Computed values

The band of the O-H stretch of weakly hydrogen-bonded OH bonded to Si (one mode per cell) at the reacting site before the step O-Hf(C5H5)(NMe2)(OH)* + H2O → O-Hf(C5H5)(OH)2* + HNMe2 (earlier: HfCp(NMe2)3 binds at O-H and loses NMe2 as HNMe2, then H2O replaces the grafted group's NMe2 with OH, releasing HNMe2) on α-cristobalite SiO2(101) with 4.9 single silanols per nm² (1.6 nm² cell) was studied in GGA-PBEsol (remark: such values missed their lab check in r2SCAN+rVV10), where its ω_harm equals 3527 cm^-1.
A pair made of a phosphorus-for-nitrogen substitution and an iron-for-gallium substitution in hexagonal GaN (charge 0, C3v symmetry, local vibrational mode: the highest of 2, 2-fold degenerate, in a phonon gap) was studied in HSE06 at r2SCAN's lattice (remark: its lab check passed, but had no case like this), where its harmonic vibrational wavenumber equals 462 cm^-1.
A gain peak (mostly the O-H stretch of OH bonded to Ga and Ti) in the infrared difference spectrum (after less before, reacting groups only, field normal to the surface, 20 cm-1 line width) of the step O-H* + TiCl4 → O-TiCl3* + HCl on amorphous InGaZnO4 with 6.9 OH per nm² (1.2 nm² cell) was studied in r2SCAN+rVV10 (remark: such values missed their lab check in r2SCAN+rVV10; one small patch, and a learned potential made the glass; the product may have lower forms), where its ω_harm equals 3686 cm^-1.
The band of the rock of CH3 bonded to three Mo (the higher in wavenumber of 2 such; one mode per cell) at the reacting site after the step GaMe3 → GaMe2* + Me* on pristine Mo(110) (simulation cell of 1.1 nm²) was studied in GGA-PBEsol (remark: such values missed their lab check in r2SCAN+rVV10; the product may have lower forms), where its ω_harm equals 536 cm^-1.